First-principles data

According to r2SCAN, Cu2ScAlSe4 (I-42m, no. 121) has a cell length a of 5.760 Å, a c lattice constant of 11.02 Å, a crystal density of 4.679 g cm⁻³, a mean nearest-neighbor separation of 2.430 Å, a min. Sc–1NN distance of 2.587 Å and a longest Sc bond length in the first coordination shell of 2.587 Å.
According to PBEsol, Rb2NbSeBrCl4 (I4mm, no. 107) has a bulk modulus B0 of 13 GPa.